DFT results

At the PBEsol level, Al4InSb5 (Cm, No. 8) (same cell size and shape as InGa4Sb5) shows a mean distance to the nearest neighbour of 2.660 Å and a mean distance from the Al site to its 4 nearest neighbours of 2.654 Å.